We ran RPBE//r²SCAN+rVV10 on the reaction C5HF6O2* + H2O → Hhfac + OH* at a full inhibitor layer of hexafluoroacetylacetone (enol) (bound by Hhfac → C5HO2F6* + ½ H2; 2.7 per nm²) on clean copper (111) surface (A = 1.48 nm² per cell) (remark: r2SCAN+rVV10 missed its lab check on layers' densities and losses; includes a rearrangement of the surface) and found that its E<sub>TS</sub> − E<sub>IS</sub>, with the adsorbed state as initial state (IS) is 1.52 eV.
When a Zn atom (neighbours O at 1.99, 1.99, 1.99 and 2.00 Å; nearest metal Zn at 2.81 Å; 4.59 Å from the defect) at an O vacancy (charge +1; the missing O was bonded to 1 In, 1 Ga and 2 Zn; nearest metals Ga at 1.9 Å, Zn at 2.3 Å, In at 2.4 Å, Zn at 2.4 Å and In at 3.6 Å) in non-crystalline InGaZnO<sub>4</sub> is calculated with DFT (r2SCAN) (remark: a learned potential made the glass; it may ionize in a larger cell; this form is never the stable one in HSE06), the N<sub>s</sub>↑ − N<sub>s</sub>↓ in the atom's PAW sphere is 0.004 electrons, the p-projected spin density integrated over the atomic PAW sphere is 0.003 electrons and the atomic d spin population ρ<sub>d</sub> within the PAW radius is 0.001 electrons.
When a C atom (in CH3O3S; bonded to 3 H and S) of the adsorbed product of the step OH* + MeSO3H → O3SMe* + H2O on hydroxyl-covered MgO(111) bearing 13.1 bridge-bonded OH per nm² (θ = 1.09 nm⁻²) is calculated with r²SCAN ΔSCF on r²SCAN+rVV10 geometries (remark: its lab check passed, but had no case like this; the product may have lower forms), the C 1s XPS binding energy referred to the vacuum level of the surface before adsorption and calibrated to a single measured peak is 289.08 eV.
When cleavage of chlorine from surface-bound Nb(CH<sub>3</sub>)<sub>3</sub>Cl, with Nb(CH<sub>3</sub>)<sub>3</sub> and Cl both staying adsorbed, on NbSi<sub>2</sub>(10-12) terminated by silicon is calculated with harmonic transition-state theory on r²SCAN+rVV10//rev-vdW-DF2 (remark: the same calculation in rev-vdW-DF2 missed its lab check on barriers; the surface itself rearranges; the barrier may be far too high, as the path may not begin at the reactant's lowest pose), the log10 of the reverse rate coefficient in s⁻¹ per surface site at 300 °C, for unit coverages of the reacting species is 2.1.
When an inhibitor layer of trimethoxy(propyl)silane (bound by Si(nPr)(OMe)3 + H* → SiC5H13O2* + CH4O) on β-Si<sub>3</sub>N<sub>4</sub>(0001) with surface group densities of 6.0 nm⁻² (OH) and 6.0 nm⁻² (NH) (in-plane cell area 1.50 nm², areal density of 0.7 molecules/nm²) is calculated with r²SCAN+rVV10 (remark: the slab has a lower form; this layer may not form), the mean Si–O bond distance between adsorbate and surface is 1.63 Å, the mean Bader (QTAIM) charge of a molecule's largest adsorbed fragment is 0.88 e and the Δμ per cell vs. the uninhibited surface (positive for positive end outward) is 0.75 e Å.
When a carbon divacancy in 4H-SiC (4H phase, S = 1/2 center at the C h site and C k site, net charge +1 e, local symmetry close to Cs) is calculated with DD-PBE0 on HSE06 geometries, the net unpaired spin on all carbon atoms combined is 0.34 electrons and the net unpaired spin on all silicon atoms combined is 0.66 electrons.
When Na on Zr's site in ZrO2 [P42/nmc] is calculated with hybrid DFT (HSE06) (remark: the host's gap may be too narrow), the (3+/2+) triple donor level above the valence band is 1.03 eV and the (3+/2+) triple donor level below the conduction band is 4.71 eV.
We ran HSE06 on r²SCAN geometries on a Zn atom (bonded to 4 O; to 5 O without the defect; 2.60 Å from the defect) at interstitial H (charge -1; as a hydroxyl; nearest metals Ga at 2.3 Å, In at 2.4 Å, Ga at 2.6 Å, Zn at 2.6 Å and In at 2.6 Å) in amorphous indium gallium zinc oxide with an atomic ratio of In:Ga:Zn = 1:2:1 (remark: such values missed their lab check; a learned potential made the glass; metals trap two of the electrons, and in HSE06 such forms are almost never as stable as charge +1; includes a lasting rearrangement of the glass) and found that its ⁶⁷Zn NMR quadrupolar coupling parameter C_Q is 30.4 MHz.
We ran harmonic transition-state theory on rev-vdW-DF2 on the reaction Ir(hfac)* + O* → Ir(CF3C(O)CC(CF3)O)* + OH* on Ir(111) (hfac: hexafluoroacetylacetonate) (remark: this method missed its lab check on barriers; the barrier may be too low, as DFT didn't follow the whole path) and found that its common logarithm of the rate constant of the forward reaction in s⁻¹ per site, at 200 °C and unit coverages is -5.8, its common logarithm of the rate constant of the forward reaction in s⁻¹ per site, at 300 °C and unit coverages is -2.6, its common logarithm of the rate constant of the forward reaction in s⁻¹ per site, at 400 °C and unit coverages is -0.4 and its log10 of the reverse rate coefficient in s⁻¹ per surface site at 300 °C, for unit coverages of the reacting species is 0.0.
We ran RPBE on a Ti atom occupying a Ta lattice site in rocksalt TaC (remark: not checked against measurements) and found that its relaxation volume ΔV<sub>rel</sub> is -1.7 Å³, its rate of change of formation energy with (001) in-plane biaxial tensile strain is 55 meV/% and its formation energy change per unit tensile strain under [100] uniaxial stress is 24 meV/%.
When the reaction AlCl3* + pyridine(g) → AlCl3(py)* (py = pyridine) at a top Al atom (originally bonded to 3 O) on bare (0001) surface of α-Al<sub>2</sub>O<sub>3</sub> (surface area of 1.37 nm² per cell) is calculated with RPBE//r²SCAN+rVV10 (remark: not checked against measurements; a state may be metastable), the ligand uptake energy (negative = exothermic) is 1.92 eV.
When the ligand transfer F* + HCl → Cl* + HF, which hands Cl to a top Si atom (originally bonded to 3 O and 1 F) on α-cristobalite SiO2(101) with 4.9 F per nm² (1.63 nm² cell) is calculated with rev-vdW-DF2//r²SCAN+rVV10 (remark: r2SCAN+rVV10 missed its lab check on barriers), the forward activation barrier starting from the adsorbed reactant is 1.68 eV, the energy of the transition state relative to the isolated reactants is 1.52 eV, the reverse barrier from the adsorbed products is 1.20 eV and the overall activation barrier including product desorption (maximum energy increase from any state to a subsequent one) is 1.68 eV.